formula; symmetry; case; theory; result
NbTiRu2O8; P2/m; -; LAK; density of states within about 0.4 eV of the Fermi energy 0.560 states/eV per atom
monoclinic ordered WGe0.25Si1.75; Pm; shear strain of +5.4% between the [100] and [010] directions; DFT-PBE; calculated VBM–CBM gap 0.0 eV